DFT results

Compound & Space group & Case & Theory & Remark & Density of states within about 0.4 eV of the Fermi level [states/eV per atom] \\
\hline
Si$_2$CGe & P3m1, No. 156 & Al atom occupying a Si lattice site (Al$_{Si}$) (4-fold site), 1 in 18 & PBE & doubtful & 0.249 \\